r2SCAN on HSE06 geometries gives a pair made of the O self-interstitial and a Ge substitutional on La in A-type lanthanum sesquioxide (charge 0, spin 1/2, about C1 symmetry, nucleus: La with 7 O at 2.37 to 2.67 Å, 2.63 Å from the atom with the most spin) (remark: this charge is never the stable one; the isotropic part lacks core polarization) an isotropic ¹³⁹La hyperfine coupling a of -11.2 MHz and an axial ¹³⁹La hyperfine coupling b (A∥ = a + 2b) of 1.18 MHz.